formula; space group; system; functional; volume per atom [Å³ per atom]
LaCsS₂; R3̄m; -; HSE06; 32.7
strontium orthogermanate; I4/mmm; biaxial ε∥ = +1%, (001) plane; r2SCAN; 13.1
Mo₃WSe₇Te; P3m1; under 4.5 GPa pressure; HSE06+D3(BJ); 18.3
Sr2Ca2Pb2P2BiSb; Cm; -; HSE06; 32.7
NaK₃S₄O₁₀; Pm; -; PBEsol; 16.6
SnAu₂S₂Se; Cmc2₁; -; r2SCAN; 27.4
Ge₄STe₃; R3̄m; -; PET-OMAD-S (machine-learned potential); 23.9
SnPb₃O₆; R3̄; uniaxial strain ε = -1% along [112̄0]; r2SCAN; 14.4
Ag3SbO4; P-43n; +2% uniaxial strain along [110]; BEEF-vdW; 16.6
ZnCs₂F₅; P4/mmm; -; LDA; 19.3
Ga₂InBP₄; R3m; biaxial ε∥ = +0.5%, (0001) plane; HSE06; 19.6
Zn₃Hg₂S₂Te₃; R3m; biaxial ε∥ = -1%, (101̄0) plane; PBEsol; 26.5
ZnCd₃STe₃; R3m; -; HSE06; 31.1
KLiCdSe2; P3m1; -; PBEsol; 25.6
Ag₃SO₄F; P4̄3m; uniaxial strain ε = -2% along [110]; r2SCAN; 13.8
InPdPtSc; F4̄3m; biaxial ε∥ = -3.6%, (111) plane; PBEsol; 16.5
Mg3ZnSi2O8; Cm; -; HSE06; 8.7
HgCd₂STe₂; Imm2; -; MACE-MPA-0 (machine-learned potential); 33.2
Cd₄HgSeTe₄; R3m; -; PET-OMAD-S+D3(BJ) (machine-learned potential); 31.9
Ga₂Ru; Fddd; under 4.5 GPa pressure; r2SCAN; 13.7
InCu₅; P6̄2m; -; HSE06; 13.5
WMo2S5Te; P3m1; -0.5% biaxial strain in the (0001) plane; r²SCAN+D3(BJ); 18.8
Mg4BeSe2Te3; Imm2; -; HSEsol; 27.7
Hg₂Cd₄S₄TeSe; P1; biaxial ε∥ = +4.5%, (001) plane; MACE-MPA-0 (machine-learned potential); 30.3
Ir₃MoTi₄; I4/mmm; -; r2SCAN; 14.9
MgInNO; Pmc21; -; SevenNet-l3i5 (machine-learned potential); 14.5
SrBa₅O₂Se₄; C2/m; -; PBEsol; 29.5
CdAg₂GeSe₂Te₂; C2; uniaxial strain ε = +0.5% along [010]; BLYP; 32.5
Ni₂Nb; Fmmm; -; HSE06; 12.9
Al3PN2; P3m1; -; PET-OMAD-S (machine-learned potential); 13.2
CaIr2Ge2; I4/mmm; -; PBEsol; 17.7
Ca₂N₂S; C2/c; uniaxial strain ε = +0.8% along [010]; SevenNet-l3i5 (machine-learned potential); 17.6